First-principles data

When the (Ge(Si)–H(i)) defect complex in alpha-quartz SiO2 [P3221] (charge 0, spin 1/2, about C1 symmetry, nucleus: Si with 4 O at 1.60 to 1.61 Å, 3.21 Å from the atom with the most spin) is calculated with r²SCAN on HSE06 geometries (remark: this charge is never the stable one), the net spin on the atom (in its Voronoi cell) is 0.006 electrons.
When N(O) in monoclinic HfO2 [P21/c] (charge 0, spin 1/2, on the O site with 3 Hf at a mean 2.08 Å, about C1 symmetry, nucleus: Hf with 6 O at 2.05 to 2.27 Å and 1 N at 2.11 Å, 2.11 Å from the atom with the most spin) is calculated with PBEsol on HSE06 geometries (remark: this charge is never the stable one), the net spin on the atom (in its Voronoi cell) is 0.007 electrons.
We ran HSE on the (V(Si)–F(i)) defect complex in 4H-SiC [P63mc] (4H polytype, charge -2, spin 1/2, on the quasi-cubic site of Si, about Cs symmetry, nucleus: F with 1 C at 1.42 Å, part of the defect, 2.37 Å from the atom with the most spin) and found that its net spin on the atom (in its Voronoi cell) is 0.039 electrons, its net s spin on the atom (in its PAW sphere) is 0.001 electrons and its net p spin on the atom (in its PAW sphere) is 0.028 electrons.
We ran HSE on In on Al's site in α-Al2O3 [R-3c] (charge +1, spin 1/2, about C1 symmetry, nucleus: Al with 6 O at 1.82 to 1.96 Å, 1.95 Å from the atom with the most spin) and found that its net spin on the atom (in its Voronoi cell) is -0.004 electrons, its net s spin on the atom (in its PAW sphere) is -0.001 electrons, its net p spin on the atom (in its PAW sphere) is -0.002 electrons and its net d spin on the atom (in its PAW sphere) is -0.001 electrons.
When Si(Zr) in baddeleyite (ZrO2) (charge -1, spin 1/2, about C1 symmetry, nucleus: Si with 3 O at 1.66 to 1.69 Å, part of the defect and with the most spin) is calculated with PBEsol on HSE06 geometries, the net spin on the atom (in its Voronoi cell) is 0.559 electrons.
When B on Si's site next to interstitial Fe in diamond cubic Si [Fd-3m] (charge 0, spin 3/2, about C3v symmetry, nucleus: Si with 4 Si at 2.36 to 2.47 Å and 1 Fe at 2.41 Å, 2.41 Å from the atom with the most spin, mean of 3 alike) is calculated with HSE, the net spin on the atom (in its Voronoi cell) is 0.055 electrons, the net s spin on the atom (in its PAW sphere) is 0.002 electrons, the net p spin on the atom (in its PAW sphere) is 0.025 electrons and the net d spin on the atom (in its PAW sphere) is -0.003 electrons.
When the (V(N)–H(i)) defect complex in sinoite (Si2N2O) (charge +1, spin 1/2, about C1 symmetry, nucleus: Si with 1 O at 1.66 Å and 3 N at 1.71 to 1.72 Å, 3.1 Å from the atom with the most spin) is calculated with PBEsol on HSE06 geometries (remark: this charge is never the stable one), the net spin on the atom (in its Voronoi cell) is 0.005 electrons.
We ran PBEsol on HSE06 geometries on the (Al(Si)–C(Si)) defect complex in beta-Si3N4 [P63/m] (charge 0, spin 1/2, about C1 symmetry, nucleus: Si with 4 N at 1.72 to 1.74 Å, 1.72 Å from the atom with the most spin, the higher in isotropic coupling's size of 2 such) and found that its net spin on the atom (in its Voronoi cell) is 0.009 electrons.
When Mg(In) in cubic In2O3 (charge 0, spin 1/2, on the In site with 6 O at a mean 2.19 Å, about C2 symmetry, nucleus: Mg with 6 O at 2.09 to 2.17 Å, part of the defect, 2.09 Å from the atom with the most spin) is calculated with HSE (remark: a lower, rearranged state exists), the net spin on the atom (in its Voronoi cell) is -0.009 electrons, the net s spin on the atom (in its PAW sphere) is -0.002 electrons and the net p spin on the atom (in its PAW sphere) is -0.002 electrons.
We ran PBEsol on HSE06 geometries on the (V(La)–V(O)) defect complex in hexagonal La2O3 [P-3m1] (charge -2, spin 1/2, on the O site with 4 La at a mean 2.39 Å, about Cs symmetry, nucleus: La with 6 O at 2.35 to 2.66 Å, 4.02 Å from the atom with the most spin, mean of 2 alike) and found that its net spin on the atom (in its Voronoi cell) is 0.204 electrons.
We ran DD-PBE0 on HSE06 geometries on P(i) in InP (charge 0, spin 1/2, about Cs symmetry, nucleus: P with 4 In at 2.53 to 2.56 Å, 4.93 Å from the atom with the most spin, mean of 2 alike) and found that its net spin on the atom (in its Voronoi cell) is 0.029 electrons.
We ran PBEsol on HSE06 geometries on the (Fe(Ga)–V(N)) defect complex in GaN (charge +1, spin 5/2, about Cs symmetry, nucleus: Ga with 4 N at 1.94 to 1.95 Å, 3.19 Å from the atom with the most spin, mean of 2 alike) and found that its net spin on the atom (in its Voronoi cell) is 0.018 electrons.